1. In(SeO3)F (#2), at 300 K: DFT (r2SCAN) median mean free path of heat-carrying phonons 15 nm, median group velocity of heat-carrying phonons 2.2 km/s, median lifetime of heat-carrying phonons 6.0 ps